Calculations on Sr6PtBi2 (P-62m) with r²SCAN+rVV10 yield a ρλ along the worst axis of 351 ×10⁻¹⁶ Ω m² and a current spin polarization of 14 %.
Calculations on Ag5Ga4 (I4/mmm) with DFT-r2SCAN yield a ρλ along the worst axis of 10.8 ×10⁻¹⁶ Ω m².
With DFT-r2SCAN, we obtain for TaNbW2 (P4/mmm) a ρλ along the worst axis of 6.98 ×10⁻¹⁶ Ω m².
With DFT-r2SCAN, we obtain for La12In3Ga (P4/mmm) a ρλ along the worst axis of 18.7 ×10⁻¹⁶ Ω m² and a current spin polarization of -5 %.
With DFT-r2SCAN, we obtain for La2Pt4BiSb3 (P-4m2) a ρλ along the worst axis of 49.5 ×10⁻¹⁶ Ω m².
With DFT-r2SCAN, we obtain for Sc6Sn2Si (P-62m) a ρλ along the worst axis of 93.8 ×10⁻¹⁶ Ω m² and a current spin polarization of 77 %.
Calculations on Zr3Co2Zn9 (Immm) with DFT-r2SCAN yield a ρλ along the worst axis of 27.8 ×10⁻¹⁶ Ω m² and a current spin polarization of 37 %.
With DFT-r2SCAN, we obtain for CeGa6 (P4/nbm) a ρλ along the worst axis of 70.2 ×10⁻¹⁶ Ω m².
Calculations on Y2Ga3Al3 (Pmmm) with DFT-r2SCAN yield a ρλ along the worst axis of 13.3 ×10⁻¹⁶ Ω m².
With DFT-r2SCAN, we obtain for Ba2Au4ZnGe3 (P-4m2) a ρλ along the worst axis of 30.2 ×10⁻¹⁶ Ω m².
Calculations on CoNi2 (Cmcm) with DFT-r2SCAN yield a ρλ along the worst axis of 7.16 ×10⁻¹⁶ Ω m² and a current spin polarization of 59 %.
With DFT-r2SCAN, we obtain for IrZnGe2 (Cmcm) a ρλ along the worst axis of 27.2 ×10⁻¹⁶ Ω m².
With DFT-r2SCAN, we obtain for Sc8RuAg2 (C2/m) a ρλ along the worst axis of 129 ×10⁻¹⁶ Ω m².
Calculations on Hf3Zr3AlBi2 (P-62m) with DFT-r2SCAN yield a ρλ along the worst axis of 205 ×10⁻¹⁶ Ω m².
With DFT-r2SCAN, we obtain for Y2RhIr3Ge4 (P-4m2) a ρλ along the worst axis of 43.9 ×10⁻¹⁶ Ω m².
Calculations on Ca2Mg3Ga2 (C2/m) with DFT-r2SCAN yield a ρλ along the worst axis of 36.9 ×10⁻¹⁶ Ω m².
With DFT-r2SCAN, we obtain for CaPd6Pt6 (Immm) a ρλ along the worst axis of 12.7 ×10⁻¹⁶ Ω m².
Calculations on Rh4AgIn5 (P4/mmm) with DFT-r2SCAN yield a ρλ along the worst axis of 17.6 ×10⁻¹⁶ Ω m².
With DFT-r2SCAN, we obtain for Ta3V8Mo (P3m1) a ρλ along the worst axis of 39.9 ×10⁻¹⁶ Ω m².
With r²SCAN+rVV10, we obtain for La2CoInBi (P4/mmm) a ρλ along the worst axis of 26.4 ×10⁻¹⁶ Ω m².
Calculations on CaPt2Si2 (I4/mmm) with DFT-r2SCAN yield a ρλ along the worst axis of 25.9 ×10⁻¹⁶ Ω m².
With DFT-r2SCAN, we obtain for LaNi2P2 (P4/nmm) a ρλ along the worst axis of 40.0 ×10⁻¹⁶ Ω m².
Calculations on Li3Hg2Tl (P4/mmm) with DFT-r2SCAN yield a ρλ along the worst axis of 12.5 ×10⁻¹⁶ Ω m².
Calculations on YZrIr (P-62m) with DFT-r2SCAN yield a ρλ along the worst axis of 21.0 ×10⁻¹⁶ Ω m².
With DFT-r2SCAN, we obtain for Cs2Ni2US4 (C2/m) a ρλ along the worst axis of 736 ×10⁻¹⁶ Ω m² and a current spin polarization of 100 %.
Calculations on Hf5TiIn2 (I4/mmm) with DFT-r2SCAN yield a ρλ along the worst axis of 22.7 ×10⁻¹⁶ Ω m².
Calculations on Y2NiSi3 (Fmmm) with DFT-r2SCAN yield a ρλ along the worst axis of 21.5 ×10⁻¹⁶ Ω m².
With DFT-r2SCAN, we obtain for LaPdZnAl2 (Imm2) a ρλ along the worst axis of 17.7 ×10⁻¹⁶ Ω m².
Calculations on Ta5Ga2Sn (I4/mcm) with DFT-r2SCAN yield a ρλ along the worst axis of 23.1 ×10⁻¹⁶ Ω m².
Calculations on Ti4RhPd3 (P4/mmm) with DFT-r2SCAN yield a ρλ along the worst axis of 16.8 ×10⁻¹⁶ Ω m².
With DFT-r2SCAN, we obtain for Sc5Rh4Sn (P4/mmm) a ρλ along the worst axis of 22.3 ×10⁻¹⁶ Ω m².
With DFT-r2SCAN, we obtain for Zr6MnSe2 (P-62m) a ρλ along the worst axis of 40.9 ×10⁻¹⁶ Ω m² and a current spin polarization of 37 %.